DFT results

formula & system & functional & remark & C_Q(⁷¹Ga) [MHz] \\
\hline
amorphous Ga-Zn mixed oxide with a molar Ga-to-Zn ratio of 5:1 & Ga atom (bonded to 5 O; 3.78 Å from the defect) at an O vacancy (charge +2; the missing O was bonded to 2 Ga and 1 Zn; nearest metals Ga at 1.6 Å, Ga at 2.4 Å, Zn at 2.8 Å, Ga at 3.4 Å and Ga at 3.6 Å) & HSE06 on r²SCAN geometries & such values missed their lab check; a learned potential made the glass & -31.4 \\
amorphous In-Ga mixed oxide with a molar In-to-Ga ratio of 1:5 & Ga atom (bonded to 4 O; to 5 O without the defect; 2.20 Å from the defect) at an O vacancy holding one H (charge +1; as H on metal; the missing O was bonded to 4 Ga; nearest metals Ga at 1.9 Å, Ga at 2.2 Å, Ga at 2.3 Å, Ga at 2.5 Å and Ga at 3.3 Å) & LAK on r²SCAN geometries & such values missed their lab check; a learned potential made the glass & 16.0 \\
amorphous Ga-Zn mixed oxide with a molar Ga-to-Zn ratio of 2:1 & Ga atom (bonded to 4 O; 3.81 Å from the defect) at interstitial H (charge +1; as a hydroxyl; nearest metals Ga at 2.3 Å, Ga at 2.4 Å, Ga at 2.6 Å, Zn at 2.6 Å and Zn at 3.0 Å) & HSE06 on r²SCAN geometries & such values missed their lab check; a learned potential made the glass & 20.0 \\
amorphous In-Ga-Zn-O (In:Ga:Zn = 1:4:1) & Ga atom (bonded to 4 O at 1.82 to 1.86 Å) (the lower in coupling of 2 such), defect-free, quenched sample 7 & r²SCAN with semicore states & such values missed their lab check; a learned potential made the glass & 5.1 \\
amorphous In-Ga mixed oxide with a molar In-to-Ga ratio of 1:2 & Ga atom (bonded to 4 O; 2.98 Å from the defect) at an O vacancy holding one H (charge +1; as H on metal; the missing O was bonded to 2 In and 1 Ga; nearest metals Ga at 1.9 Å, In at 2.7 Å, Ga at 3.0 Å, Ga at 3.2 Å and In at 3.2 Å) & LAK on r²SCAN geometries & such values missed their lab check; a learned potential made the glass & 23.7 \\
non-crystalline Ga2O3 & Ga atom (bonded to 4 O at 1.82 to 1.85 Å), defect-free, quenched sample 6 & LAK on r²SCAN geometries & such values missed their lab check; a learned potential made the glass & -16.8 \\